First-principles data

Within r2SCAN on HSE06 geometries, Cr substituting for Al in α-alumina [R-3c, #167] (charge 0, spin 3/2, about C3 symmetry, nucleus: Al with 6 O at 1.84 to 1.98 Å, 3.26 Å from the atom with the most spin, mean of 3 alike) is found to have a quadrupole coupling eQVzz/h of ²⁷Al of 2.09 MHz and a net spin on the atom (in its Voronoi cell) of 0.003 electrons.

Al on N's site in wurtzite AlN [P63mc] (charge 0, spin 1, about C3v symmetry, nucleus: Al with 4 Al at 2.29 to 2.33 Å, part of the defect and with the most spin) was studied in HSE06, where its quadrupole coupling eQVzz/h of ²⁷Al equals -26.9 MHz, its field-gradient asymmetry η equals 0.00, its net spin on the atom (in its Voronoi cell) equals 0.762 electrons, its net s spin on the atom (in its PAW sphere) equals 0.005 electrons, its net p spin on the atom (in its PAW sphere) equals 0.324 electrons and its net d spin on the atom (in its PAW sphere) equals 0.015 electrons.